crystal & case & method & remark & result \\
\hline
O vacancy with added F near the amorphous Al$_{2}$O$_{3}$/amorphous InGaZn$_{4}$O$_{7}$ interface & 0.4 Å from interface 2 on the amorphous Al$_{2}$O$_{3}$ side & DFT-HSE06 & one site in one model; a nearby site is lower; a lower state of another sort isn't counted; includes a wider rearrangement of the stack; an unsure charge correction; a lower structure may be missing; not checked against measurements & binding energy of F relative to a free F atom (positive if bound), Fermi level at the VBM of amorphous InGaZn$_{4}$O$_{7}$ 2.60 eV; binding energy E$_{b}$ referenced to an isolated F atom, positive for a bound state, for the Fermi level at the middle of the amorphous InGaZn$_{4}$O$_{7}$ band gap 3.84 eV; energy gain on capture of a free F atom (positive if bound), Fermi level at the a-InGaZn$_{4}$O$_{7}$ conduction band minimum 5.07 eV \\
wurtzite AlN alloyed with Mg at 8.33% of the metal sites and O at 8.33% of the non-metal sites & zero external stress, random alloy modelled by one Al$_{44}$Mg$_{4}$N$_{44}$O$_{4}$ SQS, no domain walls & DFT (LDA) & not checked against measurements & piezoelectric coefficient e$_{33}$ 1.74 C/m2; piezoelectric coefficient e$_{31}$ -0.69 C/m2; piezoelectric coefficient e$_{15}$ -0.37 C/m2; effective thin-film piezoelectric coefficient e$_{31}$,f -1.28 C/m2 \\
gas-phase dissociation AlMe2(NiPr2)⁻ → AlMe2⁻ + NiPr2 & - & ωB97M-V//ωB97X-D3(BJ) & not checked against measurements; the ion is at best metastable & energy change on dissociation at 0 K 2.82 eV \\
clean molybdenum (110) surface & reaction aniline → C6H6N* + H* (by C-H scission), A = 1.12 nm² per cell & r²SCAN+rVV10 & - & atoms-in-molecules (AIM) charge of the reacting C atom at the transition state -0.41 e; atoms-in-molecules (AIM) charge of the reacting H atom at the transition state -0.16 e \\
wurtzite aluminium nitride & H in an interstitial position, total magnetization (μB): 0 for q = +1, 1 for q = 0, metastable minimum for q = 0 & DFT-r2SCAN & one charge is never the lowest (negative U); such values missed their lab check & reorganisation energy λ for q = +1, starting at the q = 0 equilibrium geometry 1.83 eV; HR factor, q = +1, starting at the q = 0 geometry 32; effective harmonic phonon energy of the q = +1 potential energy curve in the +1/0 configuration coordinate diagram 53 meV; effective harmonic phonon energy of the q = 0 potential energy curve in the +1/0 configuration coordinate diagram 39 meV; emission linewidth at 0 K for hole capture by the 0 charge state 0.70 eV \\
Al(CH3)Cl2 adsorbed on Al/Co-terminated CoAl(110) & - & detailed balance with unit sticking on optB88-vdW//rev-vdW-DF2 & the same calculation in rev-vdW-DF2 missed its lab check on binding energies; some starts fell apart, so it may be short-lived & log10 of the rate constant for desorption in s⁻¹ at 200 °C -1.2; log10 of the rate constant for desorption in s⁻¹ at 300 °C 1.9; log10 of the rate constant for desorption in s⁻¹ at 400 °C 4.1 \\
dissociation of adsorbed SiF$_{3}$N(CH$_{3}$)$_{2}$ into SiF$_{2}$N(CH$_{3}$)$_{2}$* and F* on Si-terminated C54 TiSi$_{2}$(111) & - & RPBE//rev-vdW-DF2 & the saddle is mainly another motion than the bond's breaking & E$_{a}$,app (from the gas-phase reactant) 1.31 eV \\
gas-phase dissociative ionization e⁻ + BMe2(PH3) → BMe(PH3) + CH3⁺ + 2 e⁻ & - & CCSD(T)//ωB97X-D3(BJ) & not checked against measurements; a ground state's spin is unsure & thermochemical onset at 0 K 13.72 eV \\